hydroxylated bixbyite In2O3(111), with 3.4 bridging OH per nm², N atom (in C6H18N3Ti; bonded to 2 C and Ti, and to In of the surface; one of 2 alike) of the adsorbed product of the step O-H* + Ti(NMe2)4 → O-Ti(NMe2)3* + HNMe2, coverage 0.56 per nm² by r2SCAN ΔSCF on r2SCAN+rVV10 geometries (remark: not checked against measurements; the product may have lower forms) => core-level N 1s binding-energy shift (relative to N bonded to 2 C and Ti in gaseous Ti(NMe2)4) -0.47 eV, initial-state part of the N 1s shift (relative to N bonded to 2 C and Ti in gaseous Ti(NMe2)4) 0.59 eV, final-state (screening) part of the N 1s shift (relative to N bonded to 2 C and Ti in gaseous Ti(NMe2)4) -1.06 eV